DFT results

We ran DFT (r2SCAN) on monoclinic Rb4IrS4 (space group C2/m, monoclinic) (on the lattice of Cs4IrS4) and found that its Debye temperature Θ_D from the average sound velocity is 129.3 K.

When In5PAs4 (space group Imm2) (+2.25% biaxial strain in the (100) plane) is calculated with vdW-DF-cx, the average volume per atom is 29.2 Å³/atom.

When rhombohedral NiGeO3 (space group R-3, rhombohedral) (R-3 order with 62% unlike pairs) is calculated with PET-OMat-S (machine-learned potential) (remark: not the ground state), the average volume per atom is 10.2 Å³/atom.

When Si3CO8 (space group C2) is calculated with vdW-DF2 (remark: doubtful), the reciprocal of the direction-averaged inverse hole effective mass is 5.062 m_0.

We ran WC on A15 Cr3Pt (space group Pm-3n, cubic) (+2.25% biaxial strain in the (111) plane) and found that its electronic DOS in a window of about ±0.2 eV centered on the Fermi energy is 1.489 states/eV per atom.

We ran HSE06+D3 on tetragonal SiSSe (space group I-4m2, tetragonal) and found that its energy relative to the ordered Pmm2 structure is 0.123 meV/atom.

We ran DFT (PBEsol) on tetragonal UNiP2 (space group P4/nmm, tetragonal) (+1.5% biaxial strain in the (001) plane, other dimensions held) and found that its electronic DOS in a window of about ±0.2 eV centered on the Fermi energy is 1.310 states/eV per atom, its spin polarization near the Fermi level is 65.27 %, its largest on-site spin moment is 1.125 Bohr magnetons, its ΔE vs. the undeformed cell is 7.517 meV/atom and its ⟨σ_∥⟩ (tension positive) is 5.101 GPa.

When hexagonal AgGe (space group P6/mmm, hexagonal) is calculated with SCAN (remark: doubtful), the electronic DOS in a window of about ±0.2 eV centered on the Fermi energy is 0.443 states/eV per atom.

We ran DFT (PBEsol) on cubic HfNb3Co8Ru4 (space group Pm-3m, cubic) and found that its ρ_calc is 10.57 g cm⁻³, its nearest-neighbor distance averaged over all atoms is 2.506 Å, its lattice parameter a is 5.939 Å and its mean distance between the ruthenium site and the 8 closest atoms is 2.574 Å.

When TiSn2PtTe8 (space group Cm) is calculated with r²SCAN+rVV10, the electronic DOS in a window of about ±0.4 eV centered on the Fermi energy is 0.399 states/eV per atom.

We ran DFT (PBEsol) on tetragonal BaSr2SnO (space group P4/mmm, tetragonal) and found that its ΔE_f is -1.54 eV per atom.

We ran vdW-DF3-opt2 on cubic Sn3P4 (space group P-43m, cubic) (+1.6% biaxial strain in the (111) plane) and found that its average volume per atom is 25.5 Å³/atom.

We ran DFT (PBEsol) on tetragonal Cs2Sr2AsSb (space group P4mm, tetragonal) and found that its reciprocal of the direction-averaged inverse hole effective mass is 1.009 m_0.

When cubic Pd4CuIn (space group F-43m, cubic) is calculated with DFT (PBEsol), the lowest Γ-point phonon frequency excluding acoustic modes (imaginary reported as negative) is -75.31 cm-1.

When orthorhombic SPF3 (space group Pnma, orthorhombic) is calculated with SevenNet-0+D3(BJ) (machine-learned potential) (remark: doubtful: it relaxed to a cell whose proportions differ from the given one's by over 8%), the Hill-averaged shear modulus G_H is 6.02 GPa, the aggregate Young's modulus Y (VRH) is 15.41 GPa and the Poisson's ratio ν_H in the Hill approximation is 0.280.

We ran DFT (LDA) on hexagonal IrNi5 (space group P-62m, hexagonal) (+1.5% biaxial strain in the (0001) plane) and found that its average volume per atom is 11.0 Å³/atom.